Computed values

Compound; Space group; Case; Method; Remark; Result
Ti6C2N; P4_2/mnm, #136; -; SevenNet-0 (machine-learned potential); -; atomic volume 12.9 Å3/atom
Ti2ZrHfS8; -; Sn incorporated on the Ti sublattice in a sheet, on 1 of 6 sublattice sites; HISS; -; "calculated maximum gap around the Fermi energy 1.728 eV; calculated electronic gap between occupied and empty levels 1.728 eV"
TaLaBa2O6; R-3, #148; Au incorporated on the Ta sublattice, on 1 of 4 sublattice sites; rSCAN; doubtful: it includes the strain energy of another functional's geometry; energy of substitution 11.23 eV
Rh8Ir(0 0 1) slab; I4/mmm, #139; film 7.6 angstroms in thickness; PBEsol; -; D(E) averaged from about 0.2 eV below to about 0.2 eV above EF 1.861 states/eV per atom
Al2Ga2P3Sb; Amm2, #38; Sn incorporated on the Sb sublattice, on 1 of 4 sublattice sites; r2SCAN; -; "unit-cell parameter a 3.920 Å; cell length b 8.026 Å; c 11.38 Å; doped-site bond distance d_avg, averaged over the 4 nearest neighbours 2.562 Å; relative change in volume per atom -0.095 %"
Al5Ga2InAs8; Cm, #8; Tl incorporated on the Al sublattice (site 1 of 5), on 1 of 10 sublattice sites; r2SCAN; -; "calculated maximum gap around the Fermi energy 1.217 eV; calculated electronic gap between occupied and empty levels 1.217 eV"
Ti2NbIn; P4/mmm; -; MACE-MPA-0 (machine-learned potential); -; E_f -0.17 eV per atom
Zr4TiNbN6; P3m1; neutral N vacancy (site 5 of 6), 48-atom cell; HSE06; -; D(E) averaged from about 0.4 eV below to about 0.4 eV above EF 0.306 states/eV per atom